Computed values

With HSE12s, we obtain for InMgO6ScSi (R3) an electron effective mass of 0.43 mₑ. Calculations on LaOS (Cmce) ((010) biaxial strain, ε = -2.4%) with DFT-r2SCAN yield an electron effective mass of 0.67 mₑ.